Calculated properties

With DFT-PBEsol, we obtain for P substituting for S (2-fold site) in a sheet of Sn2S3 (1 in 18) a ΔE_sub of 1.62 eV.
With MACE-MPA-0 (machine-learned potential), we obtain for an O atom occupying a N lattice site in Ba2RhAgN (P4/mmm) (substitution level 1/6) a ΔE_sub of -2.60 eV.
Calculations on a Ti atom occupying a Zr lattice site (site 1 of 2) in HfZr4C5 (C2/m) (substitution level 1/12) with DFT-PBEsol yield a ΔE_sub of 0.51 eV.
With DFT-r2SCAN, we obtain for an Al atom occupying a Si lattice site (site 3 of 10) in Si5C (Cm) (substitution level 1/30) a ΔE_sub of -0.09 eV.
With r2SCAN+rVV10, we obtain for a Ga atom occupying a Mg lattice site in Ca2MgAg4Al3 (P-4m2) (substitution level 1/4) (remark: doubtful) a ΔE_sub of -0.08 eV.
With DFT-HSE06, we obtain for an Y atom occupying a Pd lattice site in C11b Ti2Pd (substitution level 1/9) (remark: doubtful: it includes the strain energy of another functional's geometry) a ΔE_sub of 3.84 eV.
With MACE-MPA-0 (machine-learned potential), we obtain for Fe substituting for Al in τ-MnAl (P4/mmm) (1 in 16) a ΔE_sub of 0.78 eV.
With DFT-PBEsol, we obtain for Si substituting for Ga in YCu3Ga2 (P63/mmc) (1 in 12) a ΔE_sub of -0.38 eV.